formula  space group  theory  effective mass of electrons [m₀]
RbKPb2S3  Cm, #8  LDA  0.80
NaInP2Se3S3  P1, #1  LDA  0.33
Y3GaAlN5  I4mm, #107  HSE06  0.18
CdZn2HgSe3Te  Cm  HSE06  0.09
PbHgZn2S4  R3m  r2SCAN+rVV10  0.73
Pb4GeS4Se  R3m  r2SCAN  0.20
AgNa2BiBr6  R3  r2SCAN  0.77
CaCdSn3O8  Cm, #8  r2SCAN+rVV10  0.30